DFT results

Mg2VO4 (C2/m) by HSE12 → maximum local spin moment 0.858 μ_B